Ca-site Ta in hexagonal CaCo5 (No. 191) (site fraction 1/6) was studied in r2SCAN, where its N(E) within ~0.4 eV of E_F equals 0.851 states/eV per atom, its spin polarization P close to the Fermi level equals -62.70 %, its net spin magnetic moment per cell equals 50.46 μ_B and its maximum local spin moment equals 1.910 μ_B.